{"formula": "YMn2Ge2", "sg": "No. 139", "xc": "PET-OMat-S (machine-learned potential)", "formation enthalpy [eV per atom]": -0.51}
{"formula": "Zn4SnSSe4", "sg": "R3m", "xc": "r²SCAN", "formation enthalpy [eV per atom]": -0.51}
{"formula": "Sc3Co6AlIn2", "sg": "C2/m", "xc": "PET-OMat-S (machine-learned potential)", "formation enthalpy [eV per atom]": -0.28}
{"formula": "NaBeAs", "sg": "P63/mmc", "xc": "PBEsol", "formation enthalpy [eV per atom]": -0.37}